According to PBE, the CdMnTe2(11-20) surface in P3m1, trigonal (9.0 Å thick) (remark: not the ground state; doubtful: it includes the strain energy of another functional's geometry) has an E_surf of 0.25 J m⁻².

According to LDA, the rutile-type zinc difluoride(001) surface (4.7 Å thick) has an E_surf of 1.24 J m⁻².

At the rSCAN level, the AlB2P2Sb(11-20) surface in P3m1, trigonal (5.4 Å thick) (remark: doubtful: it includes the strain energy of another functional's geometry) shows an E_surf of 0.99 J m⁻².

At the PBEsol level, the (100) surface of AgAl3 in C2/m (14.3 Å film) (remark: doubtful: it includes the strain energy of another functional's geometry) shows an E_surf of 0.83 J m⁻².